Simulation summary

crystal & system & method & remark & energy barrier for hopping into an adjacent Ru vacancy [eV] \\
\hline
Ti substituting for Ru in amorphous Ru$_{72}$B$_{28}$ & mean over sites & PBEsol on r2SCAN geometries & not checked against measurements; a learned potential made the glass; only 1 site gave a value; sites were chosen for an easy hop of the host's atom & 1.08 \\